| Crystal | Space group | Theory | Result |
|---|---|---|---|
| I$_{3}$Li | No. 84 | r²SCAN | smallest principal value of the conduction-band effective mass tensor 0.35 m0; m*$_{e}$ along the heaviest axis 7.65 m0; electron density-of-states effective mass 4.65 m0; splitting between the lowest and next conduction bands at the conduction band minimum 0.61 eV; minimum CB to CB+1 separation ΔE$_{min}$ around the CBM 0.02 eV; hole effective mass in the lightest direction 1.16 m0 |
| Ca$_{3}$Sb$_{2}$ | No. 164 | r²SCAN | smallest principal value of the conduction-band effective mass tensor 0.66 m0; m*$_{e}$ along the heaviest axis 0.76 m0; electron density-of-states effective mass 1.66 m0; splitting between the lowest and next conduction bands at the conduction band minimum 1.17 eV; minimum CB to CB+1 separation ΔE$_{min}$ around the CBM 0.66 eV; energy of the lowest opposite-spin conduction state above the conduction band minimum 0.00 eV |
| CaN$_{2}$W | No. 194 | r²SCAN | smallest principal value of the conduction-band effective mass tensor 0.31 m0; m*$_{e}$ along the heaviest axis 16.79 m0; electron density-of-states effective mass 2.33 m0; splitting between the lowest and next conduction bands at the conduction band minimum 0.02 eV; minimum CB to CB+1 separation ΔE$_{min}$ around the CBM 0.00 eV; hole effective mass in the lightest direction 0.17 m0 |
| BiIBrCl | Pnma | r²SCAN+D3 | smallest principal value of the conduction-band effective mass tensor 0.25 m0; m*$_{e}$ along the heaviest axis 4.71 m0; electron density-of-states effective mass 2.27 m0; splitting between the lowest and next conduction bands at the conduction band minimum 0.01 eV; minimum CB to CB+1 separation ΔE$_{min}$ around the CBM 0.00 eV; hole effective mass in the lightest direction 1.18 m0 |